We ran MACE-MPA-0 (machine-learned potential) on trigonal YbMn₂Sb₂ in P3̄m1 and found that its formation energy is -0.2 eV per atom.

When trigonal TiPt₂Se₃Te₃ in P3m1 is calculated with rVV10, the formation energy is -0.4 eV per atom.

When orthorhombic In₄PNSb₂ in Amm2 is calculated with DFT-LDA, the formation energy is 0.1 eV per atom.

We ran rev-vdW-DF2 on hexagonal SrPdTe in P6̄m2 and found that its formation energy is -1.1 eV per atom.

When AlB2-type MgB₂ in P6/mmm is calculated with r2SCAN meta-GGA, the formation energy is -0.2 eV per atom. When it is measured, the formation enthalpy is -13.3 kcal/mol (298 K).

When Mg2CuIn in Cmmm is calculated with PET-OMat-S (machine-learned potential), the formation energy is 0.0 eV per atom.

We ran SevenNet-0 (machine-learned potential) on Rb2NaZnF6 in Fm-3m and found that its formation energy is -2.4 eV per atom.

We ran GGA-PBEsol on orthorhombic GaAlPSb in P222₁ and found that its formation energy is -0.2 eV per atom.

When orthorhombic Au₂CaSiS₄ in Pmn2₁ is calculated with GGA-PBEsol, the formation energy is -0.7 eV per atom.

We ran GGA-PBEsol on tetragonal HfCoGa₅ in P4/mmm and found that its formation energy is -0.4 eV per atom.

We ran GGA-PBEsol on rhombohedral Ti₂CoAl₃ in R3̄m and found that its formation energy is -0.4 eV per atom.

When cubic SrMgTi₂O₆ in Fm3̄m is calculated with GGA-PBEsol, the formation energy is -3.0 eV per atom.

We ran r2SCAN meta-GGA on tetragonal VZn₂Ga in P4/mmm and found that its formation energy is -0.2 eV per atom.

When monoclinic Cs₂KLa₃TeSe₅ in Cm is calculated with GGA-PBEsol, the formation energy is -1.7 eV per atom.

When Sc5RuAl4 in P4/mmm is calculated with r2SCAN meta-GGA, the formation energy is -0.6 eV per atom.

When cubic K₂TiTaO₆ in Fm3̄m is calculated with MS2, the formation energy is -2.6 eV per atom.

When tetragonal AuCu₃Zn₄ in P4/mmm is calculated with PET-OMat-S (machine-learned potential), the formation energy is -0.1 eV per atom.

We ran r2SCAN meta-GGA on antiperovskite La3AlN in Pm-3m and found that its formation energy is -0.9 eV per atom.

We ran r2SCAN meta-GGA on orthorhombic HfTi₂GeO₈ in Imm2 and found that its formation energy is -3.0 eV per atom.

We ran GGA-PBEsol on hexagonal TaMoPt₆ in P6̄m2 and found that its formation energy is -0.5 eV per atom.

When orthorhombic HfSnS₄ in Pnc2 is calculated with GGA-PBEsol, the formation energy is -0.9 eV per atom.

When monoclinic BiTaO₄ in Cm is calculated with SevenNet-l3i5 (machine-learned potential), the formation energy is -2.2 eV per atom.

When InGe2Te3 in P-3m1 is calculated with DFT-LDA (remark: doubtful: it includes the strain energy of another functional's geometry), the formation energy is -0.1 eV per atom.

We ran PET-OMat-S (machine-learned potential) on orthorhombic SrLaPt₂Ge₆ in Amm2 and found that its formation energy is -0.7 eV per atom.

We ran GGA-PBEsol on Sr2Bi2O2Se3 in C2/m and found that its formation energy is -1.6 eV per atom.

When orthorhombic RbCd₃ZnPAs₂ in Pmm2 is calculated with PET-OMAD-S (machine-learned potential), the formation energy is -0.2 eV per atom.

We ran r2SCAN+D4 on tetragonal CsKRb₂Li₄Te₄ in I4mm and found that its formation energy is -1.2 eV per atom.

We ran DFT-LDA on monoclinic BaAs₂Bi in C2/m and found that its formation energy is -0.5 eV per atom.

We ran DFT-LDA on CaZnIn in I4/mmm and found that its formation energy is -0.3 eV per atom.

We ran DFT-LDA on CaHAs in Pnma and found that its formation energy is -0.8 eV per atom.

When rhombohedral ordered GeSe₀.₅Te₀.₅ in R3m is calculated with r2SCAN+rVV10, the formation energy is -0.1 eV per atom.

We ran r2SCAN meta-GGA on Ta4Ga2CN in P-3m1 and found that its formation energy is -0.6 eV per atom.